First-principles data

With PBE0-D3(BJ)//ωB97X-D3(BJ), we obtain for the gas-phase ion-pair formation e⁻ + Sn(CH2tBu)Cl3 → SnCl3⁻ + CH2tBu⁺ (rearranged) + e⁻ (remark: not checked against measurements) a minimum energy thermochemically required for the reaction at 0 K of 5.21 eV.